amorphous HfO2 with 6.7 OH per nm², then modified (OH replaced by Cl: 1.7 per nm²), recoil ejection of Cl from the surface, kick along the outward normal to the Cl atom, which has 2 Cl-Hf bonds to the surface and lies 2.32 Å below the highest atom, 1.19 nm² cell at 0 K, one trajectory after a recoil of 6.859 eV | r2SCAN molecular dynamics (remark: a learned potential made the glass) | magnetisation integrated within the Cl's atomic spheres at t = 8.74 fs 0.00 Bohr magnetons | magnetisation integrated within the Cl's atomic spheres at t = 17.74 fs 0.00 Bohr magnetons | magnetisation integrated within the Cl's atomic spheres at t = 26.74 fs 0.00 Bohr magnetons | magnetisation integrated within the Cl's atomic spheres at t = 37.24 fs 0.00 Bohr magnetons | magnetisation integrated within the Cl's atomic spheres at t = 47.74 fs 0.00 Bohr magnetons | magnetisation integrated within the Cl's atomic spheres at t = 59.74 fs 0.00 Bohr magnetons
cubic InAl3As4 (indium aluminum arsenide) in P-43m, indium-site copper (Cu(In)), an ordered alloy | DD-RSH-CAM (remark: this method missed its lab check) | highest stable charge state 0.00 e | minimum stable charge state -2 e
anatase TiO2 in I41/amd, Cu on Ti's site, net spin 2 μB at charge -1 and 1 μB at charge -2 | DFT (r2SCAN) (remark: this method missed its lab check) | (-2/-1) thermodynamic transition level above the valence band edge 1.44 eV | (-2/-1) thermodynamic transition level below the conduction band edge 1.09 eV
MoP in P-6m2, Nb migration by the interstitial mechanism | PBEsol on r2SCAN geometries (remark: not checked against measurements) | in-plane migration barrier, (001) plane 1.32 eV | migration barrier in all three dimensions 1.68 eV | dissolution energy of Nb at the rate-limiting saddle point (reference: bulk niobium) 8.11 eV | true interstitial energy above the ground-state configuration on a host lattice site 0.42 eV | E_m for the direct interstitial mechanism, solute never residing on a host site 0.90 eV
In-Ga-Zn oxide (amorphous, 3:2:1 metal atomic ratio), Zn atom (bonded to 4 O; 3.38 Å from the defect) at interstitial H (charge -1; as H on metal; nearest metals Zn at 1.7 Å, In at 2.0 Å, Ga at 3.0 Å, In at 3.3 Å and Zn at 3.4 Å) | DFT (r2SCAN) (remark: such values missed their lab check; a learned potential made the glass; usually not the lowest form at this charge; includes a lasting rearrangement of the glass) | ⁶⁷Zn quadrupole coupling C_Q (eQV_zz/h) 14.8 MHz | electric-field-gradient (EFG) asymmetry η 0.46
the reaction HCOOH* → CHOH* + O* on Ru(0001) precovered with 3.1 Me-amd per nm², 1.59 nm² cell, Me-amd: N,N'-dimethylacetamidinate | rev-vdW-DF2 (remark: this method missed its lab check on clean surfaces' barriers; it binds differently on the clean surface; the clean surface's cell may differ in width) | difference in gas-referenced transition-state energy between the covered and clean surfaces (covered − clean) 0.62 eV
prereaction complex for the ligand exchange SiHI2CH3(g) + Al(CH3)3(g) → SiI2(CH3)2(g) + AlH(CH3)2(g), singlet | r2SCAN-D4//ωB97X-D3(BJ) (remark: not checked against measurements) | enthalpy change from the free reactants at 298 K -25.7 kJ/mol
In-Ga-Zn oxide (amorphous, 4:2:3 metal atomic ratio), Zn atom (bonded to 4 O; 3.39 Å from the defect) at an O vacancy with one H 3.7 Å away (charge -1; as H on metal; the missing O was bonded to 1 In, 1 Ga and 2 Zn; the metals nearest to the vacant site are Zn at 1.6 Å, In at 2.0 Å, In at 2.2 Å, Zn at 2.3 Å and Ga at 3.0 Å) | LAK on r2SCAN geometries (remark: such values missed their lab check; a learned potential made the glass; it may ionize in a larger cell; metals trap two of the electrons, and in HSE06 such forms are almost never as stable as charge +1; the sign means little, as η is near 1) | ⁶⁷Zn quadrupole coupling C_Q (eQV_zz/h) -15.2 MHz
amorphous phase of InGaZnO4 (270 K/ps quench), Zn atom (bonded to 4 O and 1 H; to 5 O without the defect; 1.79 Å from the defect) at an O vacancy with one H 2.3 Å away (charge -1; as H on metal; the missing O was bonded to 2 In and 2 Zn; the metals nearest to the vacant site are Zn at 1.6 Å, In at 1.8 Å, Zn at 1.9 Å, In at 2.3 Å and Ga at 3.4 Å) | LAK on r2SCAN geometries (remark: such values missed their lab check; a learned potential made the glass; it may ionize in a larger cell; metals trap two of the electrons, and in HSE06 such forms are almost never as stable as charge +1) | ⁶⁷Zn quadrupole coupling C_Q (eQV_zz/h) -7.8 MHz
gaseous Zn(CH2tBu)Cl, name: chloro(neopentyl)zinc | binary-encounter-Bethe (BEB) theory on G0W0 levels//ωB97X-D3(BJ) (remark: not checked against measurements) | total electron impact ionisation cross-section at 12 eV 0.436 Å² | total electron impact ionisation cross-section at 15 eV 2.63 Å² | total electron impact ionisation cross-section at 20 eV 7.22 Å² | total electron impact ionisation cross-section at 30 eV 13.9 Å² | total electron impact ionisation cross-section at 50 eV 19.4 Å² | total electron impact ionisation cross-section at 70 eV 20.6 Å²
amorphous Si3N4 with 4.3 NH2 and 4.3 NH per nm², etch step (*N)3Si(NH2) + HCl(g) → (*N)2SiCl(NH2) + *NH (HCl breaking the Si-N back bond), at a site where one Si atom starts bonded to N at 1.73, N at 1.73, N at 1.79, N at 1.79 Å, 1.16 nm² cell | r2SCAN+rVV10 (remark: this method missed its lab check on barriers; a higher saddle may lie on the way; its edge-sharing tetrahedra may be unusually reactive; one patch of a glass that a learned potential made; one site of one small amorphous model; the saddle covers only a later part of the step; the saddle covers only part of the step; the surface is metastable, as it has a lower form) | energy barrier for the back reaction 0.05 eV
gaseous SnMe3(SMe), name: (methanethiolato)trimethyltin | CCSD(T)//ωB97X-D3(BJ) (remark: not checked against measurements; the ion is at best metastable) | EA_ad -0.12 eV | first VDE of the corresponding monoanion 1.30 eV